Simulation summary

formula & theory & remark & result \\
\hline
film of rock-salt LiI(100) on hexagonal SrP(10-10), coincidence cell 2 & r²SCAN+rVV10 & - & work of separation per unit area 0.883 J/m2; shortest interfacial contact distance 2.35 Å; interfacial dipole energy 0.529 eV \\
film of tetragonal SnO2(110) on orthorhombic CaSO4(001), coincidence cell 2 & r²SCAN+rVV10 & - & work of separation per unit area 0.666 J/m2; shortest interfacial contact distance 2.31 Å; interfacial dipole energy 0.678 eV \\
film of γ-Li3PO4(100) on orthorhombic AgCu2PS4(110) & r²SCAN+rVV10 & - & work of separation per unit area 0.336 J/m2; shortest interfacial contact distance 2.55 Å; interfacial dipole energy -0.245 eV \\
Pnma NaMgF3(001) on Pnma LaFeO3(100) & r²SCAN+rVV10 & - & work of separation per unit area 1.88 J/m2; shortest interfacial contact distance 1.99 Å; interfacial dipole energy -0.304 eV \\
film of orthorhombic Ru5Si3(100) on trigonal MgBr2(0001) & r²SCAN+rVV10 & this method failed a lab check: work of separation & work of separation per unit area 0.521 J/m2 \\
film of fcc Au(111) on B2 YAg(111) & r²SCAN+rVV10 & - & work of separation per unit area 3.20 J/m2; shortest interfacial contact distance 2.82 Å; work function of the film minus that of the substrate 2.59 eV \\
film of perovskite GdGaO3(110) on wurtzite-derived Zn2PN3(100) & r²SCAN+rVV10 & - & work of separation per unit area 1.64 J/m2; shortest interfacial contact distance 1.98 Å; interfacial dipole energy -0.652 eV \\
film of hexagonal Yb3Si5(10-10) on cubic KBr(100) & r²SCAN+rVV10 & this method failed a lab check: work of separation & work of separation per unit area 0.450 J/m2 \\
film of tetragonal ZrO2(001) on orthorhombic BaTiO3(100) & r²SCAN+rVV10 & - & work of separation per unit area 1.52 J/m2; shortest interfacial contact distance 1.92 Å; interfacial dipole energy 0.492 eV \\
film of hexagonal MgTe(11-20) on CsCl-type TlCl(100) & r²SCAN+rVV10 & - & work of separation per unit area 0.345 J/m2; shortest interfacial contact distance 2.47 Å; interfacial dipole energy 1.58 eV \\
film of tetragonal BiOBr(001) on tetragonal AlInP2(001) [zincblende (100)] & r²SCAN+rVV10 & - & work of separation per unit area 0.409 J/m2; shortest interfacial contact distance 3.11 Å; interfacial dipole energy -0.147 eV \\
P-3m1 PdTe2(0001) on Fm-3m HgF2(111) & r²SCAN+rVV10 & this method failed a lab check: work of separation & work of separation per unit area 0.797 J/m2 \\